compound, system, theory, remark, result
H-decorated V_O near the interface between amorphous Al2O3 and the (-201) face of β-Ga2O3, distance from interface 1 into the amorphous Al2O3: 1.4 Å, TASK, one site in one model; the passivant doesn't stay bonded at the defect; its depth differs with its charge; the same calculation in HSE06 missed its lab check, defect transition energy (+3/+1) measured upward from the top of the β-Ga2O3 valence band 2.23 eV
oxygen vacancy near the a-SiO2/β-Ga2O3(-201) interface, "3.1 Å from interface 2 in a-SiO2, coordinated by 2 Si", HSE06, one site in one model; includes a wider rearrangement of the stack; its rebonding leaves an atom further out short of a bond; not converged with the cell's size; this method missed its lab check, defect transition energy (+2/0) measured upward from the top of the β-Ga2O3 valence band 3.07 eV; transition level below conduction band of β-Ga2O3 (+2/0) 1.12 eV; +2/0 trap level above the valence band edge of amorphous SiO2 3.52 eV; CTL (+2/0) depth below the a-SiO2 CBM 3.95 eV